First-principles data

Compound & System & Method & Remark & Result \\
\hline
amorphous 5:1:3 indium-gallium-zinc oxide & O atom (bonded to 1 In, 1 Ga and 2 Zn; 2.79 Å from the defect) at an O vacancy (charge 0; the missing O was bonded to 2 In and 2 Zn; nearest metals Zn at 1.5 Å, In at 1.9 Å, In at 2.0 Å, Zn at 2.9 Å and Zn at 3.5 Å) & LAK on r²SCAN geometries & such values missed their lab check; a learned potential made the glass; the structure isn't a minimum in HSE06 & ¹⁷O quadrupolar coupling constant C_Q 2.48 MHz \\
amorphous 1:2:1 indium-gallium-zinc oxide & O atom (bonded to 3 In and 1 Ga; to 2 In and 1 Ga without the defect; 3.59 Å from the defect) at an O vacancy (charge 0; the missing O was bonded to 2 In, 1 Ga and 1 Zn; nearest metals Zn at 1.7 Å, In at 2.1 Å, In at 2.1 Å, Ga at 2.5 Å and In at 3.3 Å) & HSE06 on r²SCAN geometries & such values missed their lab check; a learned potential made the glass & ¹⁷O quadrupolar coupling constant C_Q -2.90 MHz \\
amorphous 2:3:1 indium-gallium-zinc oxide & O atom (bonded to 1 In, 1 Ga and 2 Zn; 2.93 Å from the defect) at an O vacancy with one H 2.5 Å away (charge -1; as H on metal; the missing O was bonded to 2 Ga and 1 Zn; the metals nearest to the vacant site are Ga at 1.4 Å, Zn at 1.6 Å, Ga at 2.9 Å, Ga at 3.4 Å and Zn at 3.4 Å) & HSE06 on r²SCAN geometries & such values missed their lab check; a learned potential made the glass; metals trap two of the electrons, and in HSE06 such forms are almost never as stable as charge +1 & ¹⁷O quadrupolar coupling constant C_Q 2.00 MHz \\
amorphous 2:1:2 indium-gallium-zinc oxide & O atom (bonded to 2 In and 2 Ga; 2.47 Å from the defect) at an O vacancy with one H 3.5 Å away (charge -1; as H on metal; the missing O was bonded to 2 In and 1 Zn; the metals nearest to the vacant site are In at 1.6 Å, Zn at 1.7 Å, Zn at 1.8 Å, In at 3.6 Å and Zn at 4.0 Å) & r²SCAN & such values missed their lab check; a learned potential made the glass; metals trap two of the electrons, and in HSE06 such forms are almost never as stable as charge +1 & ¹⁷O quadrupolar coupling constant C_Q 3.00 MHz; EFG tensor asymmetry 0.07 \\
non-crystalline In-Ga oxide of metal composition In:Ga = 2:1 & O atom (bonded to 2 In and 1 Ga; to 3 In and 1 Ga without the defect; 4.00 Å from the defect) at interstitial H (charge -1; as a hydroxyl; nearest metals In at 2.6 Å, In at 2.6 Å, Ga at 2.8 Å, Ga at 2.9 Å and In at 2.9 Å) & r²SCAN & such values missed their lab check; a learned potential made the glass; it may ionize in a larger cell; metals trap two of the electrons, and in HSE06 such forms are almost never as stable as charge +1; includes a lasting rearrangement of the glass & ¹⁷O quadrupolar coupling constant C_Q 4.96 MHz; EFG tensor asymmetry 0.14 \\
non-crystalline In-Zn oxide of metal composition In:Zn = 2:1 & O atom (neighbours In at 2.04 Å (which has 6 O), In at 2.08 Å (5 O), In at 2.23 Å (3 O); 2.43 Å from the defect) at an O vacancy with one H 2.8 Å away (charge -1; as H on metal; the missing O was bonded to 3 In; the metals nearest to the vacant site are In at 1.4 Å, Zn at 2.0 Å, Zn at 2.4 Å, In at 2.5 Å and Zn at 3.2 Å) & LAK on r²SCAN geometries & such values missed their lab check; a learned potential made the glass; the structure isn't a minimum in HSE06; it may ionize in a larger cell; metals trap two of the electrons, and in HSE06 such forms are almost never as stable as charge +1 & ¹⁷O quadrupolar coupling constant C_Q 3.58 MHz; EFG tensor asymmetry 0.19 \\
amorphous 10:1:1 indium-gallium-zinc oxide & O atom (bonded to 3 In at 2.07 to 2.15 Å), defect-free, melt-quenched sample 6 & r²SCAN & such values missed their lab check; a learned potential made the glass & ¹⁷O quadrupolar coupling constant C_Q 2.92 MHz; EFG tensor asymmetry 0.86 \\
non-crystalline Ga-Zn oxide of metal composition Ga:Zn = 1:1 & O atom (bonded to 1 Ga and 2 Zn; 3.11 Å from the defect) at an O vacancy (charge +2; the missing O was bonded to 2 Ga and 1 Zn; nearest metals Ga at 1.7 Å, Ga at 2.0 Å, Zn at 2.3 Å, Ga at 2.6 Å and Ga at 2.7 Å) & r²SCAN & such values missed their lab check; a learned potential made the glass & ¹⁷O quadrupolar coupling constant C_Q 4.72 MHz; EFG tensor asymmetry 0.56 \\